Calculated properties

r²SCAN+rVV10 run on Zr2Th in No. 191 finished: net magnetization = 0.0 μB/atom